We ran r2SCAN meta-GGA on LiYPd2P2 (P-3m1) and found that its shortest Pd–P distance is 2.41 Å, its shortest Li–Pd distance is 2.64 Å and its shortest Y–P distance is 2.95 Å.